LDA predicts that Hf-substituted perovskite SrZrO3 (4 Hf on Zr sites per 8 formula units) (one SQS supercell, lattice and ions fully relaxed) (remark: not checked against measurements) has a formation energy relative to 0.5 perovskite SrZrO3 + 0.5 perovskite SrHfO3 of 0.9 meV per formula unit.